Simulation summary

BaPb$_2$Zn$_3$O$_6$ (C2, No. 5) was studied in MACE-MPA-0 (machine-learned potential) (remark: doubtful: the cell and its end members may not have kept one structure), where its formation energy referenced to the P3121 phases of BaZnO$_2$ and PbZnO$_2$ equals -7.628 meV per atom.